r2SCAN run on C2HN3 (No. 36), T = 600 K finished: off-diagonal contribution to lattice thermal conductivity in percent = 2